DFT results

[r2SCAN meta-GGA] orthorhombic Ga1 H1 O2 [Pmn2_1]: crystal density = 3.84 g cm⁻³, energy relative to the most stable decomposition products = 148 meV/atom, cohesive energy per atom = 4.26 eV atom⁻¹ [measured: Ga1 H1 O2 (phase not stated): density = 5.23 g/cm³ (orthorhombic)]
[r2SCAN meta-GGA] monoclinic Ba1 Li2 Mo2 O8 [C2/c]: crystal density = 3.65 g cm⁻³, energy relative to the most stable decomposition products = 37 meV/atom, cohesive energy per atom = 5.50 eV atom⁻¹
[Boltzmann equation in the hybrid HSE06] rhombohedral B2 Cr1 O6 Sc1 [R-3] (remark: without scattering by spins): ratio of largest to smallest principal lattice thermal conductivity at 300 K from the phonon Boltzmann equation at the HSE06 level = 1.27, HSE06-BTE phonon thermal conductivity at 300 K, minimised over all directions = 21.23 W/(m·K), average lattice thermal conductivity at 300 K (HSE06) = 25.0 W/(m·K)
[Boltzmann equation in the hybrid HSE06] monoclinic Ir3 K1 Pt2 Te10 Tl2 [C2/m], temperature: 300 (remark: k-mesh untested): direction-averaged lattice thermal conductivity κ_lat at 300 K from the HSE06 phonon BTE = 0.76 W/(m·K), HSE06-BTE phonon thermal conductivity at 300 K, minimised over all directions = 0.11 W/(m·K), ratio of largest to smallest principal lattice thermal conductivity at 300 K from the phonon Boltzmann equation at the HSE06 level = 10.67
[r²SCAN+U] trigonal Ba1 Mn4 O12 Sr3 [P-3m1]: mean atomic volume = 11.9 A^3/atom
[r2SCAN meta-GGA] Zr3Si2 [P4/mbm], spin-orbit: if heavy: ρ(300 K) for 8 nm × 8 nm wire (r2SCAN, SOC-corrected where applicable) = 45.2 micro-ohm cm
[HSE06 hybrid DFT] hexagonal Rb1 Sb1 Sn1 [P6_3mc]: mean atomic volume = 39.1 A^3/atom
[r2SCAN meta-GGA] tetragonal Al10 Rh3 Si4 Sr2 [I4/mmm]: net magnetic moment μ = 0.00 μB/atom
[r²SCAN+rVV10] MgBeO2 [I-42d]: mean atomic volume = 9.0 A^3/atom
[r2SCAN meta-GGA] monoclinic Nb6C5H(10-1) surface [C2/m]: WF = 3.57 eV
[an optimally tuned hybrid (PBE-based, with a spin-orbit correction)] tetragonal ordered PdI1.5Br0.5 [P-4]: theoretical lowest direct band gap minus fundamental band gap from the optimally tuned hybrid = 0.00 eV
[r²SCAN+rVV10] orthorhombic Ag2 As2 Ga1 O10 V1 [Pna2_1], temperature: 300: proportion of heat-carrying phonon scattering due to four-phonon interactions in an r2SCAN BTE calculation at 300 K = 12.3 %, phonon mean-free-path at a normalised accumulated thermal conductivity of 0.5 at 300 K (Peierls–Boltzmann equation, r²SCAN) = 0.9 nm
[Boltzmann equation in PET-MAD, on a structure that the potential relaxed and DFT didn't] orthorhombic Cs3 Ta1 Te4 [Pnma], temperature: 300: phonon ⟨Γ/ω⟩ at 300 K (MLIP, BTE) = 11.26 %
[r2SCAN meta-GGA] CuCoTe2 [P-3m1]: bulk modulus B0 = 80 GPa
[r2SCAN meta-GGA] trigonal Ge2 O6 Pb1 [P321]: net magnetic moment μ = 0.00 μB/atom
[r2SCAN meta-GGA] X1-Nd2SiO5 (remark: 4f moments left out): net magnetic moment μ = 0.00 μB/atom
[r²SCAN+rVV10] triclinic Nb2 Si1 Te4 [P-1]: phonon thermal conductivity κph in the direction where it is highest, from the Boltzmann equation with r2SCAN at 300 K = 18.59 W/(m·K)
[GGA-PBEsol] orthorhombic S1 Se2 Y3 [Immm]: electron-phonon resistivity at 300 K = 29.7 micro-ohm cm
[r2SCAN meta-GGA] rhombohedral Fe1 Ru3 Si4 [R3] (remark: the magnetic order is undecided): net magnetic moment μ = 0.01 μB/atom
[r²SCAN+rVV10] cubic Cu3 Lu3 Sb4 [I-43d], temperature: 300: phonon thermal conductivity along the c axis at 300 K from r2SCAN Boltzmann transport calculations = 2.04 W/(m·K)
[r²SCAN+rVV10] rhombohedral Ca1 Hf3 S6 [R-3]: bulk modulus B0 = 57 GPa
[r²SCAN's bands fitted to HSE06's (with spin-orbit coupling)] rhombohedral Ga1 Ge2 Sb1 Te6 [R3], temperature: 600, bands: hse06, carriers: holes, doping: 19: band gap used in the calculation (HSE06 with spin-orbit coupling) = 0.67 eV
[HSE06 hybrid DFT] triclinic O8 Si1 Te2 [P-1]: net magnetic moment μ = 0.00 μB/atom
[phonons at Γ and the response to a field (r²SCAN+rVV10)] orthorhombic Hf1 Pb1 Se3 [Pnma], temperature: 600, bands: hse06, carriers: electrons, doping: 19: static relative permittivity supplied to AMSET = 24.3, effective POP energy = 18 meV
[HSE06 hybrid DFT] tetragonal Au1 Cu1 Ga1 In1 Te4 [I-4]: theoretical min. direct gap = 0.70 eV, crystal density = 6.56 g cm⁻³
[Meep, on r²SCAN with the gap of HSE06] rhombohedral Bi2 S2 Se1 [R3m]: wire grid polarizer contrast ratio at 365 nm = 51.5 dB, wire-grid transmission for the passed polarisation at 365 nm = 53 %
[r²SCAN0] monoclinic Ba2 K2 O6 Te1 [C2/c]: theoretical min. direct gap = 5.48 eV, crystal density = 5.11 g cm⁻³, energy relative to the most stable decomposition products = -27 meV/atom
[r2SCAN meta-GGA] ScNiAs [F-43m], (100) surface, no spin: WF = 3.43 eV
[TASK] orthorhombic Al1 As1 O4 [Cmmm]: theoretical TASK band gap indirectness (E_dir − Eg) = 0.00 eV
[Boltzmann equation in PET-MAD, on a structure that the potential relaxed and DFT didn't] cubic Ga2 O4 Zn1 [Fd-3m], temperature: 300: directionally averaged lattice contribution to the thermal conductivity at 300 K (MLFF + BTE) = 21.06 W/(m·K), phonon thermal conductivity in the direction of highest conductivity at 300 K from Boltzmann transport calculations with an ML potential = 21.06 W/(m·K), LTC in the most thermally resistive direction at 300 K from the phonon Boltzmann equation with MLIP force constants = 21.06 W/(m·K), anisotropy factor κ_lat(max)/κ_lat(min) at T = 300 K from the BTE with MLIP force constants = 1.00, MLIP-BTE average κ_lat at 300 K with no isotope scattering = 21.51 W/(m·K), phonon ⟨Γ/ω⟩ at 300 K (MLIP, BTE) = 1.61 % [measured: thermal conductivity = 22.13 W/(m K) (spinel, single crystal, 298 K)]
[HSE06 hybrid DFT] triclinic ordered Ga1.25Al0.75O3 [P1]: theoretical bandgap = 4.87 eV
[r2SCAN meta-GGA] orthorhombic Cd1 O2 [Pnnm]: mean atomic volume = 12.7 A^3/atom